Simulation summary

r²SCAN+rVV10 run on ordered CsI0.5Br3.5 (I4/mmm) finished: mh (∥ ab) = 0.56 m_e, c-axis hole effective mass = 0.33 m_e
r²SCAN+rVV10 run on C15H15FN4O2S2 (P-1) finished: effective hole mass 19° away from the [1−1−1] direction = 40 m_e
r²SCAN+rVV10 run on SrNdCuSe3 (Cmcm) finished: c-axis hole effective mass = 0.76 m_e, a-axis hole mass mh,a = 0.80 m_e, mh* along b = 1.8 m_e
DFT (r2SCAN) run on Na2Ru3O8 (C2/m) finished: mh* along b = 0.99 m_e, c-axis hole effective mass = 2.4 m_e, hole effective mass perpendicular to the bc plane = 30 m_e
DFT (r2SCAN) run on K2SnO3 (Pnma) finished: a-axis hole mass mh,a = 3.7 m_e, c-axis hole effective mass = 5.1 m_e
DFT (r2SCAN) run on Ba2ReO5(OH) (Cm) finished: mh* along b = 3.5 m_e, hole effective mass at 2° from the c* axis = 3.7 m_e, hole effective mass at 2° from the a axis = 20 m_e
r²SCAN+U run on KNiFeF6 (P312) finished: mh (∥ ab) = 33 m_e
DFT (r2SCAN) run on BaNiPuS4 (P-1) finished: effective mass of holes at 16° to the bc-plane normal = 7.5 m_e, hole mass mh at 15° off the b-axis = 12 m_e, hole effective mass at 5° from the c* axis = 42 m_e
DFT (r2SCAN) run on Sr2ScGaS5 (Cmc21) finished: mh* along b = 1.0 m_e, c-axis hole effective mass = 2.4 m_e, a-axis hole mass mh,a = 2.4 m_e
r²SCAN+U run on Sr2FeAlO5 (Cmc2_1) finished: a-axis hole mass mh,a = 2.2 m_e, c-axis hole effective mass = 7.1 m_e, mh* along b = 14 m_e
r²SCAN+U run on Li4FeWTe2O12 (P1) finished: effective hole mass 13° away from the [1−10] direction = 2.6 m_e, effective hole mass 15° away from the [110] direction = 9.6 m_e, hole effective mass at 9° from the c* axis = 31 m_e
r²SCAN+rVV10 run on C8H11NO3S2 (P-1) finished: hole effective mass at 2° from the a axis = 1.2 m_e, hole mass mh at 22° off the b-axis = 7.9 m_e